{"formula": "alpha-AlF3", "sg": "R-3c", "case": "W on Al's site", "xc": "r2SCAN", "remark": "the spin is unsure", "local moment on the W atom (charge +2, in its PAW sphere) [μB]": 0.87, "local moment on the W atom (charge +1, in its PAW sphere) [μB]": 1.76, "local moment on the W atom (charge 0, in its PAW sphere) [μB]": 2.67, "local moment on the W atom (charge -1, in its PAW sphere) [μB]": 1.79, "local moment on the W atom (charge -2, in its PAW sphere) [μB]": 2.52}
{"formula": "B-Ta2O5", "sg": "C2/c", "case": "interstitial W", "xc": "r2SCAN", "remark": "the spin is unsure; a lower state may be missing", "local moment on the W atom (charge +1, in its PAW sphere) [μB]": 0.66}
{"formula": "alpha-Ga2O3", "sg": "R-3c", "case": "interstitial W", "xc": "r2SCAN", "remark": "the spin is unsure; a lower state may be missing", "local moment on the W atom (charge +3, in its PAW sphere) [μB]": 0.87, "local moment on the W atom (charge +2, in its PAW sphere) [μB]": 1.73}